Computed values

1. NbGeO4 in Cmmm: LAK (remark: doubtful: it includes the strain energy of another functional's geometry) formation energy -2.39 eV/atom
2. Sn2Ni2TaY in R3m: PBEsol formation energy -0.54 eV/atom
3. MoZr4C4 in I4/m: PBEsol formation energy -0.74 eV/atom
4. MgZn5SeTe5 in P3m1: WC (remark: doubtful: it includes the strain energy of another functional's geometry) formation energy -0.53 eV/atom
5. Al2MoNb3C2 in P3m1: PET-OMat-S (machine-learned potential) formation energy -0.45 eV/atom
6. Sc5LuSiSe3S2 in Cm: r2SCAN formation energy -1.80 eV/atom
7. ordered Mg0.5Zn0.5O in P3m1: MACE-MPA-0 (machine-learned potential) formation energy -2.17 eV/atom
8. PdTe in Fm-3m: r2SCAN formation energy -0.29 eV/atom [experiment: PdTe (kotulskite, P63/mmc): formation enthalpy = -37.7 kJ/mol, or -0.195 eV/atom (298.15 K)]